Simulation summary

ZnRhY [Cmcm] / PBEsol / intrinsic resistivity at 300 K: 22.2 micro-ohm cm